Computed values

At the r2SCAN on HSE06 geometries level, Al-site W in aluminum nitride (AlN) (charge 0, spin 3/2, about Cs symmetry, nucleus: Al with 4 N at 1.87 to 1.90 Å, 3.1 Å from the atom with the most spin, mean of 2 alike) (remark: the ground state is unsure; the isotropic part lacks core polarization) shows an isotropic hyperfine parameter a for ²⁷Al of 9.26 MHz and a ²⁷Al anisotropic hyperfine constant b (A∥ = a + 2b) of 0.76 MHz.

At the RPBE//r2SCAN+rVV10 level, the ligand transfer F* + SiHCl3 → Cl* + SiHFCl2, which hands Cl to a top Li atom (originally bonded to 5 F) on LiF(100) slab (1.18 nm² cell) (remark: r2SCAN+rVV10 missed its lab check on barriers; the saddle may be that of another motion) shows a barrier height measured from the adsorbed state of 0.86 eV, an apparent activation barrier relative to the separated reactants of 1.10 eV, an energy barrier of the back reaction from the adsorbed products of 0.91 eV and an overall activation energy with desorption included, taken as the largest climb from any state to a later one of 1.10 eV.

According to ωB97M-V/C-PCM//B3LYP-D4, the Si–N bond-breaking reaction between H2PO4⁻ and a cluster mimicking silicon nitride (Si(NH2)2(OH)-NH2) under aqueous conditions (3 further explicit waters, etchant at 1 mol/L, associative path) (remark: this method missed its lab check) has a ΔG of the reactant complex vs. separated reactants (25 °C) of 20.1 kJ/mol, a relative Gibbs energy of TS1 (Si-O formation, 25 °C, separated reactants taken as zero) of 38.0 kJ/mol, a Gibbs energy of the addition intermediate at 25 °C measured from the isolated reactants of -21.4 kJ/mol, a free energy of the second transition state (Si–N bond breaking) relative to the isolated reactants at 25 °C of -11.1 kJ/mol and a ΔG(separated reactants → product complex) at 25 °C of -52.8 kJ/mol.

According to rev-vdW-DF2, an ordered monolayer of the phosphonic acid C7H9O3P (R-PO(OH)2 → RPO3H* + ½ H2, R = benzyl) on pristine RuAl(110) (3.99 molecules per nm², 2 per cell) (remark: this kind of calculation missed its lab check; r2SCAN+rVV10's magnetism here may be an artefact; such changes were mostly too negative) has a work function change upon coating of -1.41 eV.

According to r2SCAN meta-GGA, a Zn atom (bonded to 5 O; to 6 O without the defect; 3.51 Å from the defect) at an O vacancy holding one H (charge -1; as H on metal; the missing O was bonded to 3 Ga; nearest metals Ga at 1.7 Å, Ga at 1.8 Å, Ga at 2.2 Å, Zn at 2.9 Å and Ga at 3.1 Å) in amorphous ternary oxide containing gallium and zinc in a mole ratio of 2 to 1 (remark: such values missed their lab check; a learned potential made the glass; metals trap two of the electrons) has a ⁶⁷Zn quadrupolar coupling constant C_Q of 22.8 MHz and an EFG tensor asymmetry of 0.21.

According to rev-vdW-DF2, gaseous Cu2(C9H19N2O)2 (C9H19N2O has SMILES CCOC(=NC(C)C)[N-]C(C)C) (from the crystal with space group P21/c, 2 formula units per primitive cell) has a harmonic wavenumber of the lowest-frequency vibrational mode of 10 cm^-1.

According to r2SCAN meta-GGA, Pt-site Nb in platinum dialuminide (PtAl2) (Fm-3m) (rich limits set by the pure elements or spontaneous vacancies, ignoring other compounds) (remark: not checked against measurements) has a dissolution energy of Nb from bulk Nb (Pt-rich) of 4.87 eV and a dissolution energy of Nb from bulk Nb (Al-rich) of 1.97 eV.

At the HSE06-D3//r2SCAN+rVV10 level, MoO2Cl2 adsorbed on Ge(110), with one H on each top Ge atom (coverage 0.74 per nm², intact) (remark: not checked against measurements) shows an electronic adsorption energy ΔE_ads, exothermic negative of -0.53 eV.

According to optB88-vdW//rev-vdW-DF2, the reaction Co(tmeda)Cl* → CoCl* + tmeda* on Co/Si-terminated CoSi2(110) (tmeda: tetramethylethylenediamine) (remark: the same calculation in rev-vdW-DF2 missed its lab check; DFT didn't follow the whole path) has an E_a from the adsorbed reactant of 0.87 eV.

According to r2SCAN ΔSCF on r2SCAN+rVV10 geometries, a Cl atom (bonded to Hf of the surface) of reacted WCl6 (split into Cl5W (on Hf and O) and Cl (on Hf)) on amorphous HfO2 bearing 6.7 OH groups per square nanometer (coverage 0.84 per nm²) (remark: its lab check passed, but had no case like this; one small patch, and a learned potential made the glass; other products may be lower) has a Cl 2p3/2 core-level binding energy (CLBE, from the surface's pre-adsorption vacuum level, aligned to one measured peak) of 202.58 eV.

At the r2SCAN molecular dynamics level, the recoil ejection of SiH2F from the surface of HF-treated Si(110) (starting termination of one H per top Si, uptake of 3.2 HF per nm²) (kick along the outward normal to the group SiH2F as a whole, which has 1 Si-Si bond to the surface and whose Si lies 0.95 Å below the highest atom, 1.25 nm² cell at 0 K, one trajectory after a recoil of 5.3 eV) shows a SiH2F center-of-mass kinetic energy along the surface normal at 11.8 fs of 4.65 eV, a SiH2F center-of-mass kinetic energy along the surface normal at 23.8 fs of 3.66 eV, a SiH2F center-of-mass kinetic energy along the surface normal at 38.8 fs of 2.62 eV, a SiH2F center-of-mass kinetic energy along the surface normal at 55.3 fs of 1.74 eV, a SiH2F center-of-mass kinetic energy along the surface normal at 77.8 fs of 0.92 eV and a SiH2F center-of-mass kinetic energy along the surface normal at 109.3 fs of 0.47 eV.

According to LAK on r2SCAN geometries, an O atom (bonded to 1 In and 3 Zn; 3.72 Å from the defect) at interstitial H (charge +1; as a hydroxyl; nearest metals Zn at 2.4 Å, Ga at 2.4 Å, In at 2.4 Å, In at 2.5 Å and Zn at 2.6 Å) in amorphous In-Ga-Zn-O (In:Ga:Zn = 5:1:3) (remark: such values missed their lab check; a learned potential made the glass) has a ¹⁷O NMR quadrupolar coupling parameter C_Q of 2.18 MHz.